We ran a mean-field microkinetic model on RPBE//rev-vdW-DF2 (worse than guessing on published processes) on TiAl on Al-terminated γ-TiAl(110) (thermal ALD, dosing order: Ti(N(CH3)2)4, AlCl3, H2) (doses: 10 Pa for 2 s then 100 Pa for 10 s then 100 Pa for 10 s, with 5 s purges) (remark: this model missed its lab check; the model has no sink for the precursor's carbon, so any that stays limits growth; saturation is unsure, as dense layers rebuild the surface; no growth of TiAl; that may be false, as this functional puts deposition too far uphill) and found that its net Al growth per cycle at 100 °C is 0.00 atoms/nm², its net Ti growth per cycle at 100 °C is 0.00 atoms/nm², its net Al growth per cycle at 200 °C is -0.046 atoms/nm² and its net Ti growth per cycle at 200 °C is -0.046 atoms/nm².